Within PET-OMat-S (machine-learned potential), Zr$_{6}$FeCu$_{5}$ [Immm, #71] is found to have a shear modulus (VRH average) of 25.79 GPa, a polycrystalline Young's modulus (Hill) of 72.18 GPa, a Poisson's ratio (Hill) of 0.399, a longitudinal sound speed in the polycrystalline material of 4.546 km s⁻¹, a polycrystalline transverse sound velocity of 1.862 km s⁻¹ and a θ$_{D}$ from the mean sound velocity of 243.4 K. Within PET-OMat-S (machine-learned potential), ordered In$_{0.8}$Ga$_{0.2}$Sb [I-4, #82] is found to have a shear modulus (VRH average) of 18.59 GPa, a polycrystalline Young's modulus (Hill) of 47.91 GPa, a second-order elastic constant C$_{11}$ of 58.01 GPa, a second-order elastic constant C$_{12}$ of 25.03 GPa, a second-order elastic constant C$_{13}$ of 30.01 GPa and a second-order elastic constant C$_{33}$ of 53.82 GPa. ZrPdAl [Imma] was studied in EAM (force field), where its shear modulus (VRH average) equals 36.89 GPa, its polycrystalline Young's modulus (Hill) equals 101.8 GPa, its Poisson's ratio (Hill) equals 0.379, its longitudinal sound speed in the polycrystalline material equals 5.255 km s⁻¹, its polycrystalline transverse sound velocity equals 2.318 km s⁻¹ and its θ$_{D}$ from the mean sound velocity equals 296.6 K. Within MACE-MPA-0 (machine-learned potential), Al$_{3}$S$_{4}$ [Fd-3m, #227] is found to have a shear modulus (VRH average) of 34.26 GPa, a polycrystalline Young's modulus (Hill) of 89.76 GPa, an E − E(C2/m) of -31.13 meV per atom, a Poisson's ratio (Hill) of 0.310, a longitudinal sound speed in the polycrystalline material of 6.777 km s⁻¹ and a polycrystalline transverse sound velocity of 3.556 km s⁻¹. MnCo$_{5}$Ga$_{6}$ [Cmmm, #65] was studied in PET-OMat-S (machine-learned potential), where its shear modulus (VRH average) equals 45.29 GPa, its polycrystalline Young's modulus (Hill) equals 122.6 GPa, its Poisson's ratio (Hill) equals 0.353, its longitudinal sound speed in the polycrystalline material equals 4.772 km s⁻¹, its polycrystalline transverse sound velocity equals 2.275 km s⁻¹ and its θ$_{D}$ from the mean sound velocity equals 331.4 K. MnCo$_{7}$ [P4/mmm, #123] was studied in SevenNet-l3i5 (machine-learned potential), where its shear modulus (VRH average) equals 89.30 GPa, its polycrystalline Young's modulus (Hill) equals 224.5 GPa, its highest Γ-point phonon frequency of the simulation cell equals 305.9 1/cm, its Poisson's ratio (Hill) equals 0.257, its longitudinal sound speed in the polycrystalline material equals 5.404 km s⁻¹ and its polycrystalline transverse sound velocity equals 3.091 km s⁻¹. Within PET-OMat-S (machine-learned potential), TiV$_{2}$CrN$_{4}$ [Cmmm, #65] is found to have a shear modulus (VRH average) of 123.7 GPa, a polycrystalline Young's modulus (Hill) of 320.9 GPa, a Poisson's ratio (Hill) of 0.297, a longitudinal sound speed in the polycrystalline material of 8.456 km s⁻¹, a polycrystalline transverse sound velocity of 4.545 km s⁻¹ and a θ$_{D}$ from the mean sound velocity of 728.1 K. Within PET-MAD-S 1.6 (machine-learned potential), Cd2Al3GaS8 [C2] is found to have a shear modulus (VRH average) of 23.69 GPa, a polycrystalline Young's modulus (Hill) of 60.20 GPa, a Poisson's ratio (Hill) of 0.271, a longitudinal sound speed in the polycrystalline material of 4.785 km s⁻¹, a polycrystalline transverse sound velocity of 2.683 km s⁻¹ and a θ$_{D}$ from the mean sound velocity of 313.6 K. Within PET-OMat-S (machine-learned potential), Co$_{5}$Al$_{4}$ [I4/mmm, #139] is found to have a shear modulus (VRH average) of 61.65 GPa, a polycrystalline Young's modulus (Hill) of 162.0 GPa, a second-order elastic constant C$_{11}$ of 239.3 GPa, a second-order elastic constant C$_{12}$ of 77.59 GPa, a second-order elastic constant C$_{13}$ of 112.4 GPa and a second-order elastic constant C$_{33}$ of 223.8 GPa. WLi6 [Fm-3m] was studied in PET-OMAD-S (machine-learned potential), where its shear modulus (VRH average) equals 13.11 GPa, its polycrystalline Young's modulus (Hill) equals 33.51 GPa, its second-order elastic constant C$_{11}$ equals 35.70 GPa, its second-order elastic constant C$_{12}$ equals 19.85 GPa, its second-order elastic constant C$_{44}$ equals 18.38 GPa and its Poisson's ratio (Hill) equals 0.278. Within rVV10, C$_{16}$H$_{22}$O$_{8}$ [P-1, #2] is found to have a shear modulus (VRH average) of 6.11 GPa, a polycrystalline Young's modulus (Hill) of 15.90 GPa and a Poisson's ratio (Hill) of 0.300. C$_{34}$H$_{24}$Se$_{2}$ [C2/c, #15] was studied in rVV10, where its shear modulus (VRH average) equals 6.10 GPa, its polycrystalline Young's modulus (Hill) equals 16.09 GPa and its Poisson's ratio (Hill) equals 0.318. CdHgZn$_{2}$S$_{4}$ [Aem2, #39] was studied in PET-OMAD-S (machine-learned potential), where its shear modulus (VRH average) equals 24.22 GPa, its polycrystalline Young's modulus (Hill) equals 64.86 GPa, its highest Γ-point phonon frequency of the simulation cell equals 317.5 1/cm, its relative energy vs. I-4 ordering equals 3.697 meV per atom, its Poisson's ratio (Hill) equals 0.339 and its longitudinal sound speed in the polycrystalline material equals 4.279 km s⁻¹. NbMnNiAl [F-43m] (on the lattice of NbMnIrAl) was studied in MACE-MPA-0 (machine-learned potential), where its shear modulus (VRH average) equals 43.30 GPa, its polycrystalline Young's modulus (Hill) equals 112.7 GPa, its second-order elastic constant C$_{11}$ equals 125.6 GPa, its second-order elastic constant C$_{12}$ equals 78.86 GPa, its second-order elastic constant C$_{44}$ equals 65.34 GPa and its Poisson's ratio (Hill) equals 0.301. Within EAM (force field), FePt$_{3}$ [R-3m, #166] is found to have a shear modulus (VRH average) of 66.36 GPa, a polycrystalline Young's modulus (Hill) of 182.6 GPa, a second-order elastic constant C$_{11}$ of 369.6 GPa, a second-order elastic constant C$_{12}$ of 211.8 GPa, a second-order elastic constant C$_{13}$ of 180.3 GPa and a second-order elastic constant C$_{33}$ of 330.3 GPa. Within PET-OMat-S (machine-learned potential), Ca$_{2}$Zn$_{4}$AlSn$_{3}$ [C222, #21] is found to have a shear modulus (VRH average) of 19.28 GPa, a polycrystalline Young's modulus (Hill) of 51.11 GPa, a Poisson's ratio (Hill) of 0.326, a longitudinal sound speed in the polycrystalline material of 3.756 km s⁻¹, a polycrystalline transverse sound velocity of 1.911 km s⁻¹ and a θ$_{D}$ from the mean sound velocity of 224.8 K.